r2SCAN+rVV10 predicts that the reaction [C4H7O2]* + HfCl4 → Cl* + [C4H7O2]HfCl3* at a full inhibitor layer of butanoic acid (bound by nPrCOOH + OH* → C4H7O2* + H2O; 5.0 per nm²) on a-HfO2 slab with 6.7 surface OH per nm² (1.19 nm² supercell) (remark: an unconfirmed saddle; one patch of a glass that a learned potential made) has a shorter reacting Hf-O distance at the transition state of 2.66 Å, a longer forming-or-breaking Hf-O distance at the TS of 3.19 Å, a shorter reacting Cl-Hf distance at the transition state of 2.30 Å and a longer forming-or-breaking Cl-Hf distance at the TS of 4.42 Å.